Computed values

crystal; functional; remark; log10 of the forward rate constant in s⁻¹ (200 °C); log10 of the forward rate constant in s⁻¹ (300 °C); log10 of the forward rate constant in s⁻¹ (400 °C); log10 of the backward rate constant in s⁻¹ (300 °C, per site at unit coverages)
ligand-dissociation step Mo(cyclo[CCHCHCHCH])(CH2CHCH2)(CO)2* ⟶ Mo(CH2CHCH2)(CO)2* + cyclo[CCHCHCHCH]* at the Mo(110) surface; harmonic transition-state theory on RPBE//rev-vdW-DF2; -; 8.8; 9.5; 10.0; 9.1
the reaction CCC(CH2)CO* → CH2CCC* + CO* on Ru(10-15); harmonic transition-state theory on optB88-vdW//rev-vdW-DF2; the same calculation in rev-vdW-DF2 missed its lab check on barriers; 5.1; 6.7; 7.8; 2.1